r2SCAN gives Hg2ZnCdS4 (Cm) (1 + 1 superlattice) a mean electron effective mass of 0.09 electron masses.
r2SCAN+rVV10 predicts that ordered Mg0.5Zn0.5S (P3m1) (1 + 1 superlattice) has a mean electron effective mass of 0.22 electron masses.
HSE06 predicts that LaBr2I (P21/m) has a mean electron effective mass of 1.12 electron masses.
rMS-RPBEl gives K2ZrTiO6 (P2/m) (2 + 2 superlattice) a mean electron effective mass of 1.64 electron masses.
r2SCAN gives BaSrCa4SeTe5 (Cm) (1 + 1 superlattice) (remark: doubtful) a mean electron effective mass of 0.37 electron masses.
r2SCAN+D3(BJ) predicts that Ag2AlGaO4 (R-3m) (2 + 2 superlattice) has a mean electron effective mass of 0.47 electron masses.
PBEsol predicts that AlGaS2Te (Pmm2) (2 + 2 superlattice) (remark: doubtful) has a mean electron effective mass of 0.45 electron masses.
GLLB-SC gives Sr3MgSe2S2 (P4mm) (4 + 4 superlattice) a mean electron effective mass of 0.46 electron masses.
HLE17 predicts that chalcopyrite ZnSiP2 (I-42d) (remark: doubtful) has a mean electron effective mass of 0.39 electron masses. When it is measured, the electron mass is 0.4 m_e (single crystal).
r2SCAN predicts that BaHOBr (P63mc) has a mean electron effective mass of 0.38 electron masses.
r2SCAN gives ZnSiAsP (I212121) (1 + 1 superlattice) a mean electron effective mass of 0.35 electron masses.
r2SCAN+rVV10 gives VIrNiSi3 (R3m) (remark: doubtful: the gap is so narrow that the bands may be inverted) a mean electron effective mass of 2.66 electron masses.